crystal	symmetry	system	method	remark	W impurity formation energy in the Ru-rich limit, referenced to bulk W [eV]	W impurity formation energy in the Ti-rich limit, referenced to bulk W [eV]
RuTi	Pm-3m	tungsten atom occupying a ruthenium lattice site, chemical potentials bounded by the elemental phases or spontaneous vacancy formation, competing compounds not considered	optB86b-vdW on r2SCAN geometries	not checked against measurements	1.24	-0.28